First-principles data

crystal  space group  method  volume [Å³/atom]
Sc3Si  Cmcm  PBE  21.8
tetragonal K4TeO5  I4, no. 79  r2SCAN+rVV10  17.3